Within B2GP-PLYP-D3(BJ)//ωB97X-D3(BJ), gaseous Ti(NH2)4 (name: tetraamidotitanium) (remark: not checked against measurements) is found to have an adiabatic IE of 8.03 eV, an adiabatic electron affinity of 0.08 eV and an anion vertical detachment energy of 0.60 eV.
Within CCSD(T)//ωB97X-D3(BJ), gaseous Si(SiCl3)Cl2 (name: dichloro(trichlorosilyl)silicon) is found to have an adiabatic IE of 7.54 eV.
Within CCSD(T)//ωB97X-D3(BJ), gaseous LaCp (name: (cyclopentadienyl)lanthanum) (remark: not checked against measurements; a ground state's spin is unsure) is found to have an adiabatic IE of 4.88 eV.
gaseous Ti(SiMe3)Cl2 (name: dichloro(trimethylsilyl)titanium) was studied in ωB97M-V//ωB97X-D3(BJ) (remark: not checked against measurements; a ground state's spin is unsure), where its adiabatic ionisation energy to the rearranged cation equals 6.55 eV.
gaseous MoCl4(OEt) (name: tetrachloro(ethoxo)molybdenum) was studied in r2SCAN-D4//ωB97X-D3(BJ) (remark: not checked against measurements; the ion is at best metastable), where its adiabatic IE equals 8.18 eV.
Within ωB97M-V//ωB97X-D3(BJ), gaseous GaHFCl (name: chlorofluorohydridogallium) (remark: not checked against measurements) is found to have an adiabatic IE of 11.45 eV, an adiabatic electron affinity of 1.13 eV and an anion vertical detachment energy of 2.34 eV.
gaseous In(CH2SiMe3)Cl (name: chloro(trimethylsilylmethyl)indium) was studied in ωB97M-V//ωB97X-D3(BJ) (remark: not checked against measurements), where its adiabatic IE equals 6.60 eV.
gaseous ZrEt3 (name: triethylzirconium) was studied in ωB97M-V//ωB97X-D3(BJ) (remark: not checked against measurements), where its adiabatic ionisation energy to the rearranged cation equals 4.87 eV.
gaseous BCl2(NSi2H6) (name: dichloro(disilylamino)borane) was studied in B2GP-PLYP-D3(BJ)//ωB97X-D3(BJ) (remark: not checked against measurements), where its adiabatic IE equals 9.72 eV.
gaseous LaF (name: lanthanum monofluoride) was studied in PBE0-D3(BJ)//ωB97X-D3(BJ), where its adiabatic IE equals 5.55 eV.
Within ωB97M-V//ωB97X-D3(BJ), gaseous NiClBr (name: bromochloronickel) (remark: not checked against measurements; a ground state's spin is unsure) is found to have an adiabatic IE of 10.76 eV.
gaseous GeH3I (name: iodogermane) was studied in B2GP-PLYP-D3(BJ)//ωB97X-D3(BJ) (remark: not checked against measurements), where its adiabatic IE equals 9.24 eV and its adiabatic electron affinity equals 0.60 eV.
Within CCSD(T)//ωB97X-D3(BJ), gaseous SbOF2 (name: difluorooxoantimony) (remark: not checked against measurements; a ground state's spin is unsure) is found to have an adiabatic IE of 11.14 eV.
gaseous TiCl2I (name: dichloroiodotitanium) was studied in r2SCAN-D4//ωB97X-D3(BJ) (remark: not checked against measurements), where its adiabatic IE equals 8.41 eV and its adiabatic electron affinity equals 2.05 eV.
Within B2GP-PLYP-D3(BJ)//ωB97X-D3(BJ), gaseous GaCl (name: gallium monochloride) (remark: not checked against measurements) is found to have an adiabatic IE of 9.84 eV, an adiabatic electron affinity of 0.16 eV and an anion vertical detachment energy of 0.27 eV.
gaseous BHMe (name: hydrido(methyl)boron) was studied in B2GP-PLYP-D3(BJ)//ωB97X-D3(BJ), where its adiabatic IE equals 6.94 eV.
gaseous GeH3Cl (name: chlorogermane) was studied in PBE0-D3(BJ)//ωB97X-D3(BJ) (remark: not checked against measurements), where its adiabatic IE equals 10.82 eV, its adiabatic electron affinity equals 0.21 eV and its anion vertical detachment energy equals 2.16 eV.
gaseous ZrCl(OH)3 (name: chlorotrihydroxozirconium) was studied in B2GP-PLYP-D3(BJ)//ωB97X-D3(BJ) (remark: not checked against measurements; a structure keeps a stray imaginary mode), where its adiabatic IE equals 10.48 eV.
gaseous MoOS2 (name: oxodisulfidomolybdenum) was studied in ωB97M-V//ωB97X-D3(BJ) (remark: not checked against measurements; unsure, as CCSD(T) disagrees; spin-contaminated), where its adiabatic ionisation energy to the rearranged cation equals 8.13 eV.
gaseous Mg(SiH3) (name: (silyl)magnesium) was studied in ωB97M-V//ωB97X-D3(BJ) (remark: not checked against measurements), where its adiabatic IE equals 6.37 eV.
gaseous IrFCl3 (name: trichlorofluoroiridium) was studied in PBE0-D3(BJ)//ωB97X-D3(BJ) (remark: not checked against measurements), where its adiabatic IE equals 9.96 eV, its vertical EA equals 4.16 eV, its adiabatic electron affinity equals 4.30 eV and its anion vertical detachment energy equals 4.47 eV.
gaseous ScF3 (name: scandium trifluoride) was studied in CCSD(T)//ωB97X-D3(BJ), where its adiabatic IE equals 13.32 eV.
Within CCSD(T)//ωB97X-D3(BJ), gaseous Ru(NMe2) (name: (dimethylamido)ruthenium) (remark: not checked against measurements; a ground state's spin is unsure) is found to have an adiabatic IE of 6.76 eV.
gaseous SbBr(NH2) (name: amidobromoantimony) was studied in ωB97M-V//ωB97X-D3(BJ) (remark: not checked against measurements), where its adiabatic IE equals 7.27 eV.
Within r2SCAN-D4//ωB97X-D3(BJ), gaseous GaBr (name: gallium monobromide) (remark: not checked against measurements) is found to have an adiabatic IE of 9.54 eV, a vertical EA of 0.32 eV, an adiabatic electron affinity of 0.43 eV and an anion vertical detachment energy of 0.56 eV.
gaseous Co2(CO)8 (name: dicobalt octacarbonyl) was studied in ωB97M-V//ωB97X-D3(BJ) (remark: not checked against measurements; far from the other functionals; the double hybrid and the other functionals disagree; spin-contaminated), where its adiabatic ionisation energy to the rearranged cation equals 6.94 eV.
Within r2SCAN-D4//ωB97X-D3(BJ), gaseous RhOBr (name: bromooxorhodium) (remark: not checked against measurements; a ground state's spin is unsure) is found to have an adiabatic IE of 9.43 eV.
Within ωB97M-V//ωB97X-D3(BJ), gaseous SeO2F (name: fluorodioxoselenium) (remark: not checked against measurements) is found to have an adiabatic ionisation energy to the rearranged cation of 10.66 eV, a vertical EA of 4.00 eV and an anion vertical detachment energy of 4.65 eV.
gaseous InCl2(NC4H8) (name: dichloro(pyrrolidino)indium) was studied in PBE0-D3(BJ)//ωB97X-D3(BJ) (remark: not checked against measurements; the ion is at best metastable), where its adiabatic IE equals 7.57 eV.
Within CCSD(T)//ωB97X-D3(BJ), gaseous RuCl2Br (name: bromodichlororuthenium) (remark: not checked against measurements; a ground state's spin is unsure) is found to have an adiabatic IE of 9.37 eV.
gaseous HF (name: hydrogen fluoride) was studied in ωB97M-V//ωB97X-D3(BJ) (remark: not checked against measurements), where its adiabatic IE equals 15.87 eV.
Within r2SCAN-D4//ωB97X-D3(BJ), gaseous Si(SiMe3)Cl3 (name: trichloro(trimethylsilyl)silane) is found to have an adiabatic IE of 8.58 eV.